Simulation summary

AgBa₂Cu in R3m, -2% biaxial strain in the (11-20) plane by HSE06 → theoretical E_gap 0.0 eV
Cd₂SSeTeZn in Cc by HSE06 → theoretical E_gap 1.9 eV